Simulation summary

Crystal  Space group  System  Method  Result
BiC₂Hf₄Sn  P-6m2  aluminum substituting for tin, substitution level 1/4  r2SCAN  lattice constant a 3.371 Å; lattice constant c 14.31 Å; mean distance from the doped site to its 12 nearest neighbours 3.204 Å; change in volume per atom -0.672 %
CHf₂N₃Ta₂  P-3m1  niobium substituting for tantalum, substitution level 1/8  PBEsol  substitution energy -0.04 eV